Calculated properties

HSE06 on r²SCAN geometries gives a Zn atom (bonded to 4 O; 3.82 Å from the defect) at an O vacancy (charge +2; the missing O was bonded to 2 In and 1 Ga; nearest metals Ga at 1.9 Å, In at 2.4 Å, In at 2.6 Å, Ga at 3.5 Å and Ga at 3.5 Å) in amorphous InGaZnO4 (cooled at 270 K/ps) (remark: such values missed their lab check; a learned potential made the glass) a quadrupole coupling C_Q of ⁶⁷Zn of -22.3 MHz.
DFT-HSE06 predicts that the B interstitial in ferroelectric orthorhombic HfO2 (at the lowest point of the migration energy curve) (remark: a rival form or path lies close; not checked against measurements) has a relaxation volume (charge -1, Fermi level at the valence band top) of 6.7 Å³ and a relaxation volume (charge -1, Fermi level at the conduction band bottom) of 5.3 Å³.
scalar-relativistic PBE0 predicts that a single gas-phase pair of neutral K and Ta atoms (lowest electronic state found, relative to the separated-atom limit) (remark: not checked against measurements; lacks spin-orbit coupling, which matters here) has an interaction energy (1.6 Å apart) of 12.79 eV, an interaction energy (1.8 Å apart) of 5.809 eV, an interaction energy (2 Å apart) of 2.745 eV, an interaction energy (2.2 Å apart) of 1.299 eV, an interaction energy (2.4 Å apart) of 0.357 eV and an interaction energy (2.6 Å apart) of -0.209 eV.
transition-state theory on HSE06-D3(BJ)//r²SCAN+rVV10 predicts that H2O adsorbed on a full inhibitor layer of bis(dimethylamino)dimethylsilane (bound by SiMe2(NMe2)2 + H* → SiC4H12N* + C2H7N; 2.1 per nm²) on amorphous SiO2 with 4.1 OH per 100 Å² of surface (surface cell area 1.45 nm²) (remark: r2SCAN+rVV10 missed its lab check on layers' densities and losses; one patch of a glass that a learned potential made; the slab has a lower form) has a Arrhenius activation energy of molecular desorption (250 °C) of 0.52 eV, a log10 of the rate constant of molecular desorption in s⁻¹ (150 °C) of 10.8, a log10 of the rate constant of molecular desorption in s⁻¹ (250 °C) of 12.0 and a log10 of the rate constant of molecular desorption in s⁻¹ (350 °C) of 12.8.
r²SCAN+rVV10 predicts that one N2 molecule in a-Si4O5N2 (at one cell's bottleneck, in a ring of 7 Si, 3 N and 4 O atoms, centred 2.13 Å from the nearest atom of the undisturbed glass, closest contact N to O 2.53 Å, at the transition state) (remark: a learned potential made the glass) has a Bader charge of the molecule of -0.06 e, a bond length in the molecule of 1.115 Å, a largest displacement of an atom of the glass of 0.39 Å and a strain energy of the glass of 0.40 eV.
PBE0-D3(BJ) gives the gas-phase reaction BHBr2 → BHBr + Br (remark: not checked against measurements) a reaction enthalpy at 298 K of 425.1 kJ/mol and a reaction entropy at 298 K and 1 bar of 135 J/(mol K).
r²SCAN+rVV10 predicts that one Ga atom on free-standing monolayer 1T-ZrS2 with one S vacancy in the upper face (where it lands from below) has a Bader charge of Ga of 0.67 e and a shortest Ga-S distance of 2.67 Å.
rev-vdW-DF2 predicts that MoO2Cl2(ads) on Si-terminated t-MoSi2(112) (Cl precoverage = 8.1 nm⁻²) (supercell area of 1.24 nm²) (remark: this method missed its lab check on clean surfaces; the surface itself rearranges; the layer rearranges into a higher form than its reference, and a lower one may exist; it may split as it lands; an adsorbed state may be short-lived; the layer has a lower arrangement that the search missed; may include a further rebuilding of the surface) has a change in adsorption energy from the clean surface (positive if weaker) of 1.91 eV.
HSE06 on r²SCAN geometries predicts that an O atom (bonded to 1 In and 3 Zn; to 1 In, 1 Ga and 2 Zn without the defect; 2.88 Å from the defect) at an O vacancy holding one H (charge -1; as H on metal; the missing O was bonded to 1 In, 1 Ga and 1 Zn; nearest metals Zn at 1.9 Å, In at 2.2 Å, Ga at 2.4 Å, Ga at 3.0 Å and Ga at 3.4 Å) in amorphous In-Ga-Zn oxide (In:Ga:Zn = 2:1:1) (remark: such values missed their lab check; a learned potential made the glass; metals trap two of the electrons, and in HSE06 such forms are almost never as stable as charge +1; includes a lasting rearrangement of the glass) has a quadrupole coupling C_Q of ¹⁷O of 4.31 MHz.
harmonic transition-state theory on RPBE//rev-vdW-DF2 predicts that the reaction SiHI2* → SiHI* + I* on Si-terminated TiSi(210) (axes b < c < a) (remark: the path may not begin at the reactant's pose) has a log10 of the backward rate constant in s⁻¹ (300 °C, per site at unit coverages) of 12.1.
PBE0-D3(BJ)/SMD//B3LYP-D4 with 12 explicit outer waters gives the reaction [Sn(H2O)5]²⁺ + NO3⁻ ⇌ [Sn(NO3)(H2O)3]⁺ + 2 H2O in aqueous solution (ligand, in any protonation state: nitrate) (remark: the same calculation in ωB97M-V/SMD missed its lab check; the method's mean absolute error on like measurements is 2.2 log units) a log10 of the binding constant at 25 °C of -0.8.
transition-state theory on rev-vdW-DF2//r²SCAN+rVV10 predicts that the reaction O-H* + MoCl5 → O-MoCl4* + HCl at a full inhibitor layer of methanethiol (bound by MeSH + OH* → CH3S* + H2O; 4.5 per nm²) on amorphous Al2O3 with 7.2 OH per nm² (1.11 nm² cell, gas at 10 Pa) (remark: not checked against measurements; one patch of a glass that a learned potential made; the slab has a lower form; with estimated vibrations) has a log10 of the rate constant of the reaction from the adsorbed state in s⁻¹ (400 °C) of -2.4.
optB88-vdW//rev-vdW-DF2 predicts that an adlayer of CH3O on Si-terminated C49-TiSi2(021) (axes a < c < b) (1.36 nm² cell) (remark: not checked against measurements; the surface itself rearranges; at best metastable in rev-vdW-DF2; may be far too high, as forms that rebuild the surface were set aside) has a mean formation energy per adsorbate (11.1 per nm², against CH4(g), H2O(g) and H2(g)) of 0.19 eV and a mean formation energy per adsorbate (13.3 per nm², against CH4(g), H2O(g) and H2(g)) of 0.64 eV.
r²SCAN+rVV10 gives CF2 on W(110) precovered with 0.5 ML O in threefold hollow sites, (2×1) cell (undissociated, 0.88 molecules/nm²) (remark: at best metastable, as a reacted form is lower in r2SCAN+rVV10) a deformation energy of the surface of 0.20 eV, a deformation energy of the adsorbate of 0.46 eV, an interaction energy of the deformed adsorbate and surface of -3.13 eV, a nonlocal dispersion term of the adsorption energy of -0.28 eV, a zero-point energy change on adsorption of 0.05 eV and a highest harmonic wavenumber of the adsorbate of 1108 cm-1.
RPBE//r²SCAN+rVV10 gives the reaction N (adatom) + Si (top layer) → N (top layer) + Si (adatom) (incorporation of an adatom) on clean silicon (001) surface with a 2×1 reconstruction (2.36 nm² supercell) (remark: not checked against measurements) an incorporation energy (negative if favourable) of -0.38 eV.
rev-vdW-DF2 gives the band of the antisymmetric C-H stretch of CH3 bonded to N (one mode per cell) at the reacting site after the step Si-H* + Hf(NEtMe)4 → Si-NEtMe* + HfH(NEtMe)3 on H/Si(100)-(2×1) at 1 ML coverage (one H on each dimerized Si) (1.2 nm² surface cell) (remark: the product may have lower forms) a mean length of the stretching bonds of 1.102 Å.
CCSD(T)//ωB97X-D3(BJ) gives the reaction WSCl4(g) + e⁻ → WCl4⁺(g) + S(g) + 2e⁻ (remark: not checked against measurements; some of this molecule's thresholds have a large triples correction) a thermochemical threshold energy at 0 K of 12.23 eV.
DFT-HSE06 gives a vacancy on N's site in β-Si3N4 (space group P63/m) (N position 2c on the triad axis, defect with net charge +1) (remark: a lower structure may have been missed; this charge state may not be the stable one) a distance from the vacant site to Si (the 3 nearest Si) of 1.73 Å.
DFT-PBEsol predicts that Ta6 adsorbed on single-layer 1T-HfS2 (not reacted with the substrate) (remark: the same calculation in r2SCAN+rVV10 missed its lab check; rests on an intact structure that is metastable against reacting with the surface) has an energy of the heaped or upright form less the flat-lying form of -1.65 eV.
harmonic transition-state theory on RPBE//rev-vdW-DF2 gives the decomposition of surface-bound IrF4 to surface-bound IrF3 and fluorine adatom on Ir(111) a log10 of the forward rate constant in s⁻¹ (200 °C) of 8.9, a log10 of the forward rate constant in s⁻¹ (300 °C) of 9.5, a log10 of the forward rate constant in s⁻¹ (400 °C) of 9.9 and a log10 of the backward rate constant in s⁻¹ (300 °C, per site at unit coverages) of 3.9.
HSE06 on r²SCAN geometries gives an In atom (bonded to 5 O; to 6 O without the defect; 2.43 Å from the defect) at an O vacancy holding one H (charge +1; as H on metal; the missing O was bonded to 2 In and 2 Ga; nearest metals Ga at 1.8 Å, Ga at 2.0 Å, In at 2.3 Å, In at 2.4 Å and Ga at 3.4 Å) in amorphous In-Ga-Zn oxide (In:Ga:Zn = 4:1:1) (remark: such values missed their lab check, which had only other elements; a learned potential made the glass) a quadrupole coupling C_Q of ¹¹⁵In of 242 MHz.
r²SCAN ΔSCF on r²SCAN+rVV10 geometries predicts that a surface Ru atom (bonded to 9 Ru, and to O of the adsorbate; level with the adsorbate-free surface's top heavy atom; one of 3 alike) beside the adsorbed product of the step H2O → OH* + H* (H2O dissociates at a bond to H) on bare Ru(0001) surface (adsorption density 0.99 nm⁻²) (remark: the product may have lower forms) has a core-level Ru 3d5/2 binding energy (from the Fermi level, calibrated to one measured line) of 279.78 eV, a core-level Ru 3d5/2 binding-energy shift (relative to the substrate's own line) of -0.21 eV, an initial-state part of the Ru 3d5/2 shift (relative to the substrate's own line) of -0.14 eV and a final-state (screening) part of the Ru 3d5/2 shift (relative to the substrate's own line) of -0.07 eV.
ωB97M-V//PBE0-D3(BJ) predicts that the gas-phase reaction SiCl3(NHMe) → SiCl3 + NHMe (remark: not checked against measurements) has a bond dissociation enthalpy at 298 K of 437.8 kJ/mol, a Gibbs energy of reaction at 298 K and 1 bar of 387 kJ/mol, a Gibbs energy of reaction at 500 K and 1 bar of 351 kJ/mol and a Gibbs energy of reaction at 700 K and 1 bar of 316 kJ/mol.
PBE0-D3(BJ) predicts that the gas-phase reaction CoCl2(tmeda) + SiH4 → CoHCl(tmeda) + SiH3Cl (tmeda: tetramethylethylenediamine) (remark: not checked against measurements; oxidative addition wasn't searched) has an activation enthalpy at 298 K (one step, from separated reactants) of 99.7 kJ/mol and an activation entropy at 298 K and 1 bar (one step, from separated reactants) of -156 J/(mol K).